DFT results

formula	space group	method	remark	formation energy from the elements [eV atom⁻¹]
HfCrCN	P3m1	r2SCAN	-	-0.42
Ni₃CoB₄	Pm, monoclinic	r2SCAN	doubtful: it includes the strain energy of another functional's geometry	-0.25
BaSrZr₂O₆	Cmmm, orthorhombic	r2SCAN	-	-3.58
SnGeTe2	P4/nmm	WC	doubtful: it includes the strain energy of another functional's geometry	0.06